Simulation summary

According to r2SCAN+rVV10, Mn diffusion along the coincidence interface of Cu(111) with two sheets of 2H-MoS2 (matched at 19:12 surface cells, rotated by 6.6°, MoS2 strained by -0.2% and -0.2%) (remark: the same calculation in r2SCAN missed its lab check; an idealized interface) has an E(substitutional Mn) − E(most stable Mn state there) of 0.00 eV, an excess energy of the Mn_Cu–V_Cu defect complex over the most favorable Mn state there of 0.40 eV and a ΔE_int for Mn (interstitial or interstitialcy, relative to the most stable Mn state there) of 1.58 eV.

According to DFT (PBEsol), Mn in bcc Mo (lattice diffusion) (remark: the same calculation in r2SCAN missed its lab check) has an E(substitutional Mn) − E(most stable Mn state there) of 0.00 eV and an excess energy of the Mn_Mo–V_Mo defect complex over the most favorable Mn state there of 2.95 eV.

According to DFT (PBEsol), GB diffusion of Mn in the Σ5 (210)[001] symmetric tilt GB of fcc Ir (remark: the same calculation in r2SCAN missed its lab check) has an E(substitutional Mn) − E(most stable Mn state there) of 0.00 eV, an excess energy of the Mn_Ir–V_Ir defect complex over the most favorable Mn state there of 1.58 eV and a ΔE_int for Mn (interstitial or interstitialcy, relative to the most stable Mn state there) of 0.97 eV.